DFT results

Crystal  Symmetry  Theory  Result
Hf<sub>3</sub>NbAl<sub>2</sub> intermetallic  P-3m1, trigonal  r²SCAN  n(Hf 5d) per atom summed over filled states 3.1; hafnium 5d band centre (filled states only, Fermi level at zero) -1.73 eV; n(Nb 4d) per atom summed over filled states 4.3; niobium 4d band centre (filled states only, Fermi level at zero) -1.39 eV; n(Al 3p) per atom summed over filled states 2.4; aluminum 3p band centre (filled states only, Fermi level at zero) -2.31 eV
terbium rhodium antimonide Tb<sub>4</sub>Rh<sub>7</sub>Sb<sub>6</sub>  Im-3m, cubic  r²SCAN  n(Tb 5d) per atom summed over filled states 2.2; terbium 5d band centre (filled states only, Fermi level at zero) -3.22 eV; n(Rh 4d) per atom summed over filled states 8.4; rhodium 4d band centre (filled states only, Fermi level at zero) -2.82 eV; n(Sb 5s) per atom summed over filled states 1.5; antimony 5s band centre (filled states only, Fermi level at zero) -10.53 eV